DFT results

Ag3TeS3 (space group P21/m), (001) surface, 8.1 Å film; HSE; computed band gap: 0.0 eV
CaPbO3 (space group Pnma, #62), (001) facet, thickness t = 11.3 Å; HSE; ionization energy: 6.8 eV
MgHg4STe2Se2 (space group Pm, #6); PET-MAD-S 1.6 (machine-learned potential); volume: 31 Å³/atom
ZnTiSiO5 (space group Cc, #9), Bi_Si, 1 out of 4; GGA-PBEsol; net spin moment of the cell: 1 μB; largest spin moment on one atom: 0.216 μB
Sn2Pt2SSe7 (space group Cm, #8), isolated sheet, 1 ML; HSE03; computed smallest direct gap: 1.586 eV; hole mass (harmonic mean over directions): 0.435 m_e
MoBr4 (space group C2/m); r2SCAN+rVV10; lattice constant a: 12.20 Å; lattice constant b: 6.928 Å; lattice constant c: 8.613 Å
MgTi2C (space group R3m, #160); GGA-PBEsol; formation energy: -0.5 eV/atom
CaMnRhP2 (space group I-4m2, #119), (100) facet, thickness t = 3.9 Å; GGA-PBEsol; work function: 3.6 eV
BaPdO3 (space group C2/m, #12), (100) facet, thickness t = 4.9 Å; HSE; surface energy: 0.5 J/m2
Zr3MoRu2Si3 (space group Amm2); GGA-PBEsol; formation energy: -0.9 eV/atom
PdCu7 (space group Fm-3m, #225), Ag_Pd, 1 out of 4; LDA; density of states within about 0.4 eV of the Fermi level: 0.283 states/eV per atom
Fe4Pt3Ni (space group P4/mmm), (110) surface, 9.4 Å film; GGA-PBEsol; net magnetic moment: 1.7 μB/atom